Calculated properties

## KNaLaNbO5 (P4/nmm), point defect V(O), Wyckoff 8j, x = 0.02, y = 0.02, z = 0.68
r2SCAN with HSE06 band edges results
remark: further charges may be stable
free-to-bound emission linewidth at 300 K (hole capture in charge state +1): 0.74 eV

## (121) MnIr4 surface (I4/m), MnIr4-terminated, with MnIr4 beneath
r2SCAN meta-GGA results
specific surface energy: 2.31 J/m2